[r²SCAN + a Boltzmann size-effect model] delta-Ni3Sb, top surface (111), transport within that plane at right angles to [10-1], monocrystalline, completely diffuse boundary scattering, cell chosen with a < b (remark: not checked against measurements; its bulk resistivity comes from a calculation that missed its lab check): resistivity of a 5 nm wide square wire at 295 K = 37.6 μΩ cm, resistivity of a 10 nm wide square wire at 295 K = 25.4 μΩ cm, resistivity of a 20 nm wide square wire at 295 K = 19.3 μΩ cm
[RPBE + a Boltzmann size-effect model] scandium germanide ScGe2 in Cmcm, monocrystalline, zero surface specularity, mean over crystallographic orientations (remark: not checked against measurements; its bulk resistivity comes from a calculation that missed its lab check): resistivity of a 5 nm wide square wire at 295 K = 49.0 μΩ cm, resistivity of a 10 nm wide square wire at 295 K = 34.8 μΩ cm, resistivity of a 20 nm wide square wire at 295 K = 27.7 μΩ cm, resistivity of a 50 nm wide square wire at 295 K = 23.8 μΩ cm
[r²SCAN + a Boltzmann size-effect model] Ni3Sn intermetallic in Pmmn, top surface (111), transport within that plane at right angles to [10-1], monocrystalline, completely diffuse boundary scattering, cell chosen with a < b (remark: not checked against measurements; its bulk resistivity comes from a calculation that missed its lab check): resistivity of a 5 nm wide square wire at 295 K = 36.0 μΩ cm, resistivity of a 10 nm wide square wire at 295 K = 22.0 μΩ cm, resistivity of a 20 nm wide square wire at 295 K = 15.1 μΩ cm
[RPBE + a Boltzmann size-effect model] lutetium palladium silicide LuPd2Si2 in I4/mmm, monocrystalline, zero surface specularity, mean over crystallographic orientations (remark: not checked against measurements; its bulk resistivity comes from a calculation that missed its lab check): resistivity of a 5 nm wide square wire at 295 K = 44.6 μΩ cm, resistivity of a 10 nm wide square wire at 295 K = 31.8 μΩ cm, resistivity of a 20 nm wide square wire at 295 K = 25.3 μΩ cm, resistivity of a 50 nm wide square wire at 295 K = 21.6 μΩ cm
[PBEsol + a Boltzmann size-effect model] hexagonal MoP, monocrystalline, zero surface specularity, mean over crystallographic orientations (remark: not checked against measurements; its bulk resistivity comes from a calculation that missed its lab check): resistivity of a 5 nm wide square wire at 295 K = 32.3 μΩ cm, resistivity of a 10 nm wide square wire at 295 K = 21.1 μΩ cm, resistivity of a 20 nm wide square wire at 295 K = 15.4 μΩ cm, resistivity of a 50 nm wide square wire at 295 K = 12.1 μΩ cm
[r²SCAN with spin–orbit coupling + a Boltzmann size-effect model] fluorite-type PtGa2, monocrystalline, zero surface specularity, mean over crystallographic orientations (remark: not checked against measurements; its bulk resistivity comes from a calculation that missed its lab check; the phonons aren't converged): resistivity of a 5 nm wide square wire at 295 K = 27.9 μΩ cm, resistivity of a 10 nm wide square wire at 295 K = 19.5 μΩ cm, resistivity of a 20 nm wide square wire at 295 K = 15.4 μΩ cm, resistivity of a 50 nm wide square wire at 295 K = 13.0 μΩ cm
[r²SCAN + a Boltzmann size-effect model] L10 TiGa, (110) surface orientation, [001] transport direction, no grain boundaries, purely diffuse surface scattering (remark: not checked against measurements; its bulk resistivity comes from a calculation that missed its lab check): resistivity of a 5 nm wide square wire at 295 K = 52.1 μΩ cm, resistivity of a 10 nm wide square wire at 295 K = 38.5 μΩ cm, resistivity of a 20 nm wide square wire at 295 K = 31.4 μΩ cm
[r²SCAN + a Boltzmann size-effect model] yttrium nickel silicide YNi4Si in Cmmm, top surface (111), transport within that plane at right angles to [1-10], monocrystalline, completely diffuse boundary scattering, cell chosen with a < b (remark: not checked against measurements; its bulk resistivity comes from a calculation that missed its lab check): resistivity of a 5 nm wide square wire at 295 K = 40.2 μΩ cm, resistivity of a 10 nm wide square wire at 295 K = 28.1 μΩ cm, resistivity of a 20 nm wide square wire at 295 K = 21.9 μΩ cm
[r²SCAN + a Boltzmann size-effect model] CaAg in Cmcm, (101) top surface, current in that plane and perpendicular to [10-1], single crystal with fully diffuse surfaces (remark: not checked against measurements; its bulk resistivity comes from a calculation that missed its lab check): resistivity of a 5 nm wide square wire at 295 K = 49.5 μΩ cm, resistivity of a 10 nm wide square wire at 295 K = 32.0 μΩ cm, resistivity of a 20 nm wide square wire at 295 K = 22.6 μΩ cm
[r²SCAN + a Boltzmann size-effect model] LiRuIn2 intermetallic in Fm-3m, monocrystalline, zero surface specularity, mean over crystallographic orientations (remark: not checked against measurements; its bulk resistivity comes from a calculation that missed its lab check): resistivity of a 5 nm wide square wire at 295 K = 30.5 μΩ cm, resistivity of a 10 nm wide square wire at 295 K = 20.7 μΩ cm, resistivity of a 20 nm wide square wire at 295 K = 15.8 μΩ cm, resistivity of a 50 nm wide square wire at 295 K = 12.9 μΩ cm
[PBEsol + a Boltzmann size-effect model] B20 RhSi, monocrystalline, zero surface specularity, mean over crystallographic orientations (remark: not checked against measurements; its bulk resistivity comes from a calculation that missed its lab check; leaves out conduction by topological surface states): resistivity of a 5 nm wide square wire at 295 K = 221 μΩ cm, resistivity of a 10 nm wide square wire at 295 K = 145 μΩ cm, resistivity of a 20 nm wide square wire at 295 K = 104 μΩ cm, resistivity of a 50 nm wide square wire at 295 K = 79.6 μΩ cm
[RPBE + a Boltzmann size-effect model] lithium copper silicide LiCu2Si in Fm-3m, monocrystalline, zero surface specularity, mean over crystallographic orientations (remark: not checked against measurements; its bulk resistivity comes from a calculation that missed its lab check): resistivity of a 5 nm wide square wire at 295 K = 24.1 μΩ cm, resistivity of a 10 nm wide square wire at 295 K = 15.1 μΩ cm, resistivity of a 20 nm wide square wire at 295 K = 10.4 μΩ cm, resistivity of a 50 nm wide square wire at 295 K = 7.62 μΩ cm
[r²SCAN + a Boltzmann size-effect model] Au in Fm-3m, (110) top surface, current in that plane and perpendicular to [1-10], single crystal with fully diffuse surfaces (remark: not checked against measurements): resistivity of a 5 nm wide square wire at 295 K = 23.2 μΩ cm, resistivity of a 10 nm wide square wire at 295 K = 12.9 μΩ cm, resistivity of a 20 nm wide square wire at 295 K = 7.68 μΩ cm
[r²SCAN + a Boltzmann size-effect model] CuBe2 intermetallic in Fd-3m, J ⟂ [110] within the (001) surface plane, single crystal, Fuchs-Sondheimer-type diffuse surfaces with p = 0 (remark: not checked against measurements; its bulk resistivity comes from a calculation that missed its lab check): resistivity of a 5 nm wide square wire at 295 K = 27.6 μΩ cm, resistivity of a 10 nm wide square wire at 295 K = 16.5 μΩ cm, resistivity of a 20 nm wide square wire at 295 K = 10.7 μΩ cm
[r²SCAN + a Boltzmann size-effect model] NbPd2 intermetallic in Immm, (010) surface orientation, [100] transport direction, no grain boundaries, purely diffuse surface scattering (remark: not checked against measurements; its bulk resistivity comes from a calculation that missed its lab check): resistivity of a 5 nm wide square wire at 295 K = 18.5 μΩ cm, resistivity of a 10 nm wide square wire at 295 K = 14.0 μΩ cm, resistivity of a 20 nm wide square wire at 295 K = 11.7 μΩ cm
[r²SCAN with spin–orbit coupling + a Boltzmann size-effect model] beta-MoB, monocrystalline, zero surface specularity, mean over crystallographic orientations (remark: not checked against measurements; its bulk resistivity comes from a calculation that missed its lab check): resistivity of a 5 nm wide square wire at 295 K = 28.7 μΩ cm, resistivity of a 10 nm wide square wire at 295 K = 20.8 μΩ cm, resistivity of a 20 nm wide square wire at 295 K = 16.8 μΩ cm, resistivity of a 50 nm wide square wire at 295 K = 14.6 μΩ cm